{"compound": "amorphous InGaZnO4 (cooled at 3 K/ps)", "system": "O atom (bonded to 3 In and 1 Zn; 3.59 Å from the defect) at interstitial H (charge -1; as a hydroxyl; nearest metals Ga at 2.4 Å, Zn at 2.5 Å, Zn at 2.6 Å, In at 2.7 Å and In at 2.8 Å)", "method": "DFT-r2SCAN", "remark": "not checked against measurements; a learned potential made the glass; metals trap two of the electrons, and in HSE06 such forms are almost never as stable as charge +1; includes a lasting rearrangement of the glass; without the cell's charged background, about 0.2 eV higher per unit of positive charge; with the core hole its sign may differ", "initial-state oxygen 1s core-electron binding energy minus its mean value in the film without defects [eV]": -0.34, "initial-state ΔBE(O 1s) vs. the same atom without the defect [eV]": -0.50}